Calculated properties

Formula	Symmetry	System	Method	Theoretical smallest direct gap [eV]
ordered CdS0.5Se0.5(11-20)	No. 156	8.6 Å thick	PBEsol	1.666
ordered Si0.25Ge0.75(010)	No. 44	6.5 Å thick hydrogen-passivated film	HSE06	1.580